Calculated properties

Task: estimate the HSE06 result for a vacancy of Si in diamond cubic Si (Fd-3m) (charge +1, spin 1/2, about D2d symmetry, nucleus: Si with 4 Si at 2.35 to 2.39 Å, 3.9 Å from the atom with the most spin, mean of 8 alike) (remark: the ground state is unsure; may not be the lowest state of this charge; not fully relaxed; not the lowest state that a search found).
Answer: net spin on the atom (in its Voronoi cell) 0.015 electrons, net s spin on the atom (in its PAW sphere) 0.001 electrons and net p spin on the atom (in its PAW sphere) 0.006 electrons